Simulation summary

| formula | symmetry | case | functional | result |
|---|---|---|---|---|
| cubic Ir | Fm-3m | Ir-site Te at the energy barrier top for 1/6[11-2] shear on (111) | DFT-r2SCAN | Bader charge of Te (on the site nearest the fault plane) 0.70 e; distance from Te to its nearest atom (on the site nearest the fault plane) 2.702 Å; Bader charge of Te (far from the fault) 0.72 e; distance from Te to its nearest atom (far from the fault) 2.756 Å; relaxation volume (far from the fault) 5.8 Å³ |
| AlSb | F-43m | Te on Sb's site at the intrinsic stacking fault on (111), charge +1 | r²SCAN (VASP) | Bader charge of Te (on the site nearest the fault plane) -1.4 e; shortest Te-Al distance (on the site nearest the fault plane) 2.772 Å; displacement of Te off its site (on the site nearest the fault plane) 0.00 Å; Bader charge of Te (far from the fault) -1.4 e; shortest Te-Al distance (far from the fault) 2.770 Å; displacement of Te off its site (far from the fault) 0.00 Å |